r2SCAN meta-GGA run on RbTl3Ta2S2Br10 [Pmm2] finished: mean bond length at the Rb site for 12-fold coordination = 3.701 Å